First-principles data

MgMnTeSe [Pmm2, No. 25] was studied in PBEsol+U+SOC, where its magnetization M equals 1.25 Bohr magnetons per atom.
RbFeMo2O8 (rubidium iron molybdate) [P-3, No. 147] was studied in AM05 (remark: not the ground state), where its magnetization M equals 0.42 Bohr magnetons per atom.
the (100) HfZrCoSi2 surface [I-4m2, No. 119] (3.8 Å film) was studied in DFT-PBEsol, where its magnetization M equals 0.00 Bohr magnetons per atom.
Within r²SCAN+rVV10, AgCuF6 [R-3, No. 148] is found to have a magnetization M of 0.00 Bohr magnetons per atom.
The (010) surface of FeCo2B [Pnma] (6.5 Å film) was studied in DFT-HSE06, where its magnetization M equals 1.54 Bohr magnetons per atom.
the (100) BaTiNiAs2 surface [I-4m2, No. 119] (6.0 Å film) was studied in DFT-r2SCAN, where its magnetization M equals 0.19 Bohr magnetons per atom.
Y3MnAl3Ge2 [P-62m, No. 189] was studied in DFT-r2SCAN, where its magnetization M equals 0.25 Bohr magnetons per atom.
Within r²SCAN+rVV10, the (100) K2MnI5 surface [I4mm, No. 107] (4.2 Å film) is found to have a magnetization M of 0.50 Bohr magnetons per atom.
Within DFT-PBEsol, HfV2O6 [C2/m, No. 12] is found to have a magnetization M of 0.22 Bohr magnetons per atom.
the (010) Ag2Cr2SiS6 surface [C2/m, No. 12] (15.4 Å film) was studied in DFT-r2SCAN (remark: not the ground state), where its magnetization M equals 0.55 Bohr magnetons per atom.
A film, in (100) orientation, of Hf4Se (about 8 Å thick, with Ti for the outermost Hf) was studied in DFT-PBEsol, where its magnetization M equals 0.26 Bohr magnetons per atom.
A film, in (100) orientation, of Fe2CoPdNi2 (about 11 Å thick (on the ordered crystal's own axes)) was studied in DFT-r2SCAN, where its magnetization M equals 1.61 Bohr magnetons per atom.
The (010) surface of VCo5 [Cmmm] (10.5 Å film) was studied in DFT (LDA) (remark: doubtful), where its magnetization M equals 0.68 Bohr magnetons per atom.
Within DFT-HSE06, Y2NiF8 [C2/m, No. 12] is found to have a magnetization M of 0.18 Bohr magnetons per atom.
A 2D sheet of NiS6F2 [C2/m, No. 12] (2 layers) was studied in TASK (remark: not the ground state), where its magnetization M equals 0.22 Bohr magnetons per atom.
Within r²SCAN+rVV10, the (010) surface of SrCuCo2F8 [Cmmm] (10.8 Å film) is found to have a magnetization M of 0.58 Bohr magnetons per atom.